Computed values

WC gives Np [#129] (+1.2% equibiaxial strain in (001)) a density of states within about 0.2 eV of the Fermi level of 2.311 states/eV per atom and a mean Fermi velocity of 1.979 10⁵ m/s.